Simulation summary

r2SCAN meta-GGA predicts that tetragonal Ag1 Cd1 Y2 (P4/mmm, tetragonal) (+2.4% biaxial strain in the (001) plane, other dimensions held) has a DOS near E_F (about ±0.2 eV) of 0.749 states/eV per atom, a ⟨v_F⟩ of 3.882 10⁵ m/s, a strain-induced change in total energy of 12.34 meV atom⁻¹ and a mean biaxial stress (tension positive) of 3.206 GPa.